Compound	Symmetry	Theory	Volume [Å³/atom]
Al4RhTi	Cmmm, No. 65	MS1	18.4